[hybrid DFT (HSE06)] NaLi₂Fe₃O₆ (C2/m): mass density = 4.300 g/cc, mean NN distance = 2.054 angstrom, lattice constant a = 5.155 angstrom, lattice parameter b = 8.937 angstrom, c-axis length = 5.314 angstrom, angle β between the conventional lattice vectors a and c = 108.6 degrees
[DFT (LDA)] Fe₃GaSb₂ (P6/mmm): theoretical VBM–CBM gap = 0.00 eV
[HSE06+D3(BJ)] SiSSe (Cmmm), at 2 GPa: theoretical smallest valence-to-conduction band gap at the same k-point = 2.951 eV
[hybrid DFT (HSE06)] Ca₄AsSbO (I4mm): theoretical smallest valence-to-conduction band gap at the same k-point = 2.054 eV, orientationally averaged effective hole mass (harmonic average) = 0.317 m₀